Calculated properties

At the HSE03+SOC level, AgMo6Se8 Chevrel phase shows an electronic DOS in a window of about ±0.4 eV centered on the Fermi energy of 0.456 states/eV per atom.
According to DFT-PBEsol, Al2CdCu4Te8Zn [Amm2, No. 38] ((001) biaxial strain, ε = -0.5%) has an electronic DOS in a window of about ±0.4 eV centered on the Fermi energy of 0.436 states/eV per atom, an E_strain of 0.097 meV atom⁻¹ and a ⟨σ_∥⟩ (tension positive) of -0.227 GPa.
According to DFT-PBEsol, CuMgO2 [Cmme, No. 67] has an electronic DOS in a window of about ±0.4 eV centered on the Fermi energy of 0.281 states/eV per atom.
At the DFT-r2SCAN level, AuIn6NiPd4 [I4/mmm, No. 139] shows an electronic DOS in a window of about ±0.4 eV centered on the Fermi energy of 0.295 states/eV per atom, a modulus of rigidity (Hill average) of 28.77 GPa, a Hill-averaged Young's modulus of 80.08 GPa, a C11 of 173.3 GPa, a C12 of 80.09 GPa and a C13 of 113.5 GPa.
At the r2SCAN+rVV10 level, MnSe8V3 [R-3m, No. 166] (remark: not the ground state) shows an electronic DOS in a window of about ±0.4 eV centered on the Fermi energy of 0.424 states/eV per atom, a spin polarisation near the Fermi level of 73.36 % and a largest atomic spin magnetic moment of 3.369 μB.
According to DFT-r2SCAN, PdAg6Au2In3 [P3m1] has an electronic DOS in a window of about ±0.4 eV centered on the Fermi energy of 0.282 states/eV per atom.
At the r2SCAN+rVV10 level, MoS8Ti2Zr [P2/m, No. 10] (-1.5% [100] uniaxial strain) shows an electronic DOS in a window of about ±0.4 eV centered on the Fermi energy of 0.294 states/eV per atom, a spin polarisation near the Fermi level of 32.60 % and a largest atomic spin magnetic moment of 1.329 μB.
At the GFN1-xTB (tight binding) level, NbPt4S6Se4 [P3m1, No. 156] (+0.8% [11-20] uniaxial strain) shows an electronic DOS in a window of about ±0.4 eV centered on the Fermi energy of 0.451 states/eV per atom.
At the DFT-r2SCAN level, WMo10 [C2/m] shows an electronic DOS in a window of about ±0.4 eV centered on the Fermi energy of 0.589 states/eV per atom.
According to DFT-r2SCAN, CoIn2 [Fddd] (+1.5% uniaxial strain along [001], other dimensions held) (remark: doubtful: the average over energy may be far from the value at the Fermi level itself, and can even change the other way) has an electronic DOS in a window of about ±0.4 eV centered on the Fermi energy of 0.873 states/eV per atom.
At the r2SCAN+rVV10 level, Co2Ge4Ni2Ti3Zr [Pm, No. 6] (at 4.5 gigapascals) shows an electronic DOS in a window of about ±0.4 eV centered on the Fermi energy of 0.668 states/eV per atom.
According to DFT-PBEsol, VCo5Ga6 [Immm] (+1% biaxial strain in the (010) plane) has an electronic DOS in a window of about ±0.4 eV centered on the Fermi energy of 0.662 states/eV per atom, a spin polarisation near the Fermi level of 5.71 %, a largest atomic spin magnetic moment of 1.522 μB, an E_strain of 1.185 meV atom⁻¹ and a ⟨σ_∥⟩ (tension positive) of 1.727 GPa.
According to HISS, NpAlGa [P6/mmm] (P6/mmm order with 20% unlike pairs) has an electronic DOS in a window of about ±0.4 eV centered on the Fermi energy of 0.499 states/eV per atom, a spin polarisation near the Fermi level of 18.66 % and a largest atomic spin magnetic moment of 3.781 μB.
According to r2SCAN+D3(BJ), Nb2Re2S5Te3 [P3m1, No. 156] has an electronic DOS in a window of about ±0.4 eV centered on the Fermi energy of 0.726 states/eV per atom.
According to r2SCAN+D3(BJ)-ATM, C16H8Br8GaS4Se8 [C2/c, No. 15] (-1% [001] uniaxial strain) has an electronic DOS in a window of about ±0.4 eV centered on the Fermi energy of 0.070 states/eV per atom.
According to DFT-r2SCAN, B13O2 [R-3m] (remark: doubtful: the average over energy may be far from the value at the Fermi level itself, and can even change the other way) has an electronic DOS in a window of about ±0.4 eV centered on the Fermi energy of 0.173 states/eV per atom.